DFT results

According to PET-OMAD-S+D3(BJ) (machine-learned potential), Cd₃Se₂S [Cc, no. 9] has a highest Gamma-point phonon wavenumber of the calculated cell of 285.7 cm^-1 and a CdSe–CdS mixing energy (F4̄3m endmembers as reference) of 1.983 meV per atom.
At the PBEsol level, Co substituting for Mn in MnAl6 [Cmcm] (1 in 4) shows an a-axis lattice constant of 7.452 Å, a unit-cell parameter b of 6.424 Å, a lattice parameter c of 8.734 Å, an average nearest-neighbor distance at the 10-coordinate dopant site of 2.535 Å and a relative change in volume per atom of -0.575 %.
According to WC, SrCu₂O₃ [Cmmm, no. 65] has a D(E) averaged from about 0.2 eV below to about 0.2 eV above EF of 0.304 states/eV per atom.
According to PBE+D3, a two-dimensional crystal of Sb₂Se₃ has an ionization potential of 5.3 eV.
According to optB88-vdW, Cs₂SiF₆ [Fm3̄m, no. 225] has a computed Eg (direct) of 7.182 eV.
At the PET-OMat-S (machine-learned potential) level, a substitutional Ti impurity at the Nb site in Cr3Si-type Nb₃Pt (on 1 of 24 sublattice sites) shows a substitutional energy of -0.3 eV.
According to PBE, ordered Hg₀.₂₅Mg₀.₃₇₅Zn₀.₃₇₅S₀.₅Se₀.₅ [P1, no. 1] has a me* of 0.13 m_e.
According to RPBE, the (010) surface of HfZrO4 [Pc] (10.6 Å film) (remark: doubtful: it includes the strain energy of another functional's geometry) has an E_surf of 0.7 J/m2.
According to PBEsol, CsRbLiInCl₆ [F4̄3m, no. 216] (remark: doubtful) has a hole conductivity effective mass (directional harmonic mean) of 1.317 m_e.
At the HSE06 level, the (112̄0) surface of PbAl₂HfO₆ [P3̄m1, no. 164] (thickness t = 7.0 Å) shows an ionization potential of 5.4 eV.
According to r2SCAN, the (101̄0) surface of TiNbC₂ [R3̄m, no. 166] (thickness t = 5.4 Å) (remark: doubtful: it includes the strain energy of another functional's geometry) has an E_surf of 3.9 J/m2.
According to PBE, fcc In has an a-axis lattice constant of 4.782 Å.